Simulation summary

We ran RPBE//rev-vdW-DF2 on the reaction AlI3* → AlI2* + I* on Al/Co-terminated CoAl(110) precovered with 6.6 Cl per nm² (0.91 nm² cell) (remark: the layer rearranges into a higher form than its reference, and a lower one may exist; the saddle has no imaginary mode on a rigid slab; the reactant is unbound in this method, so this means little) and found that its intrinsic activation energy of the surface step, from the adsorbed reactant is 0.80 eV. When the elementary step Rh(acac)(CO)2* → Rh(CO)2* + acac* on Rh(111) predosed with Zn to 15.9 per nm² (1.57 nm² cell, acac: acetylacetonate) is calculated with rev-vdW-DF2 (remark: this method missed its lab check on clean surfaces' barriers; the saddle is mainly another motion than the bond's breaking), the intrinsic activation energy of the surface step, from the adsorbed reactant is 0.20 eV and the transition-state level on the energy profile, with the gas-phase reactant as zero is -0.66 eV. When the reaction Ru(cymene)(chd)* → Ru(chd)* + cymene* on Ru(0001) precovered with 5.7 NH per nm² (1.59 nm² cell, chd: 1,3-cyclohexadiene, cymene: p-cymene) is calculated with RPBE//rev-vdW-DF2 (remark: the path may rise further; only an estimate, as no saddle converged; the reactant is unbound in this method, so this means little), the intrinsic activation energy of the surface step, from the adsorbed reactant is 2.04 eV. When MoO2Cl2(a) → MoO2Cl(a) + Cl(a) on Si-terminated t-MoSi2(112) predosed to a coverage of 7.3 H atoms/nm² (slab area 1.24 × 10⁻¹⁴ cm² per cell) is calculated with r2SCAN+rVV10//rev-vdW-DF2 (remark: the same calculation in rev-vdW-DF2 missed its lab check on clean surfaces' barriers; the surface itself rearranges; the layer rearranges into a higher form than its reference, and a lower one may exist; an adsorbed state may be short-lived; it may split as it lands), the intrinsic activation energy of the surface step, from the adsorbed reactant is 0.23 eV. We ran optB88-vdW//rev-vdW-DF2 on the reaction CH3OH* → CH2OH* + H* on Al/Cu-terminated θ-CuAl2(101) (remark: the same calculation in rev-vdW-DF2 missed its lab check) and found that its intrinsic activation energy of the surface step, from the adsorbed reactant is 1.82 eV and its transition-state level on the energy profile, with the gas-phase reactant as zero is 1.08 eV. We ran RPBE//rev-vdW-DF2 on H elimination from adsorbed SiH3N(CH3)2 to adsorbed SiH2N(CH3)2 on Si-terminated CoSi2(111) carrying 4.0 Cp/nm² (slab area 1.49 × 10⁻¹⁴ cm² per cell) (remark: an adsorbed state may be short-lived; the layer has a lower arrangement that the search missed; the saddle has no imaginary mode on a rigid slab; the layer rearranges into a higher form than its reference, and a lower one may exist; the reactant is unbound in this method, so this means little) and found that its intrinsic activation energy of the surface step, from the adsorbed reactant is 1.97 eV. We ran r2SCAN+rVV10//rev-vdW-DF2 on the reaction Al(C2H5)2(EtCp)* → Al(C2H5)(EtCp)* + C2H5* on Al/Ru-terminated RuAl(110) (remark: the same calculation in rev-vdW-DF2 missed its lab check; an adsorbate's ring lies on the surface, and has nearly left its metal; the slab's lower magnetic state isn't used) and found that its intrinsic activation energy of the surface step, from the adsorbed reactant is 0.23 eV. We ran rev-vdW-DF2 on CH3CH2OH(ads) → CH3CHOH(ads) + H(ads) on Mo(110) at a C6H6 precoverage of 1.7 nm⁻² (slab area 1.75 × 10⁻¹⁴ cm² per cell) (remark: this method missed its lab check on clean surfaces' barriers) and found that its intrinsic activation energy of the surface step, from the adsorbed reactant is 0.60 eV and its reverse activation barrier from the separately adsorbed products is 0.99 eV.